DFT results

Crystal  Space group  System  Theory  Remark  Result
Cd3 Pb1 Se1 Te3  #160  -  vdW-DF2  -  formation energy -0.43 eV atom⁻¹
B4 V1 Zr1  #191  in the unit cell of TaVB4  GGA-PBEsol  -  mean density of states in a window of roughly ±0.2 eV centred on EF 0.284 states/eV per atom; ħω_p (directional average) 5.965 eV; bare in-plane plasma frequency ωp,ab 6.234 eV; intraband plasma frequency ωp (E ∥ c) 5.386 eV; direction-averaged ρλ 8.772 10⁻¹⁶ Ω m²; ρλ perpendicular to the c-axis 8.015 10⁻¹⁶ Ω m²
La6 N4 S1 Se1  #12  -  GGA-PBEsol  -  lowest q = 0 optical phonon frequency ν_opt (minus sign if imaginary) 78.33 1/cm
Hg1 Mg3 O4  #44  -  MACE-MPA-0 (machine-learned potential)  -  formation energy -2.07 eV atom⁻¹
Al1 Cu1 Ir1 Ni1  #216  in the unit cell of IrPtCuAl  SCAN  -  mean density of states in a window of roughly ±0.2 eV centred on EF 0.427 states/eV per atom; ⟨vF⟩ 5.078 10⁵ m/s; spin polarisation near the Fermi level -22.22 %; maximum local spin moment 0.236 Bohr magnetons
C2 Se1 Sn1 V4  #187  -  r²SCAN  -  calculated energy gap 0.00 eV
Sc2Pt4Cu2B  I4/mmm  -  HSE  -  formation energy -0.85 eV atom⁻¹
C1 Se1 Ta2 Te1  #8  -  r²SCAN+rVV10  -  V/N 18.4 Å³ per atom
I5 In4 Tl1  #71  -  GGA-PBEsol  -  Hill-averaged shear modulus GH 7.29 GPa; aggregate Young's modulus Y (VRH) 19.26 GPa; Poisson's ratio (Voigt–Reuss–Hill average) 0.322; speed of sound (longitudinal, polycrystalline) 2.257 km s⁻¹; transverse acoustic velocity vT in polycrystalline form 1.158 km s⁻¹; Debye temperature from elastic constants 113.2 K
HfTiSi  I4/mmm  -  r²SCAN  -  ρ(300 K) 34.1 micro-ohm cm
Mn2AlB2 MAB phase  Cmmm  -  r²SCAN+rVV10  -  magnetic moment 0.19 Bohr magnetons per atom
Al1 Ga3 N4  #160  uniaxial strain ∥ [11-20]: +1.6%  PET-OMat-S (machine-learned potential)  -  V/N 11.6 Å³ per atom
Al5 Co4 Pt1  #123  -  GGA-PBEsol  -  lowest q = 0 optical phonon frequency ν_opt (minus sign if imaginary) 62.71 1/cm
Cu2 In1 O2 Sc1 Te2  #99  under an applied pressure of 10 GPa  PET-OMat-S (machine-learned potential)  -  V/N 16.1 Å³ per atom
Au1 F6 Rb1  #148  -  LDA  doubtful: it includes the strain energy of another functional's geometry  formation energy -1.69 eV atom⁻¹
Al2 As4 Ga3 Sb1  #44  -  GGA-PBEsol  -  speed of sound (longitudinal, polycrystalline) 4.964 km s⁻¹; transverse acoustic velocity vT in polycrystalline form 2.844 km s⁻¹; Debye temperature from elastic constants 326.6 K
Cd3Sn3Se2Te4  C2/m  -  optB86b-vdW  doubtful: it includes the strain energy of another functional's geometry  formation energy -0.34 eV atom⁻¹
Cs1 I1 O6 Pt1  #149  -  MACE-MPA-0 (machine-learned potential)  -  formation energy -0.87 eV atom⁻¹
molybdenum diphosphide  #12  -  LDA  -  mean density of states in a window of roughly ±0.2 eV centred on EF 0.247 states/eV per atom
NbPt2  Immm  -  PBEsol+DMFT  -  long-time d-shell moment in the paramagnet (maximum over sites) 0.105 Bohr magnetons; largest instantaneous d-shell magnetic moment 1.718 Bohr magnetons; mass enhancement m*/m 1.060
MoGeC2  P3m1  on the lattice of MoSiC2  LDA  -  calculated energy gap 0.00 eV
arsenopyrite-type FeAsTe  -  uniaxial strain ∥ [010]: -1%  N12  -  E(ε) − E(0) 1.755 meV atom⁻¹; uniaxial tensile stress (negative in compression) -3.136 GPa
Ag2 B2 Hg4 S5 Se3  #1  -  HSE  -  ρ 6.766 g/cm^3; mean nearest-neighbour distance 2.192 angstrom; a-axis lattice constant 6.521 angstrom; lattice parameter b 6.743 angstrom; c 8.021 angstrom; mean nearest-neighbour distance of S 1.923 angstrom
K4 O6 S1 Se1  #156  -  r²SCAN  -  a-axis lattice constant 6.047 angstrom; c 6.971 angstrom; ρ 2.734 g/cm^3; mean nearest-neighbour distance 2.023 angstrom; shortest O–neighbor distance in the first coordination shell 1.532 angstrom; distance from oxygen to the furthest atom in its first coordination sphere 1.691 angstrom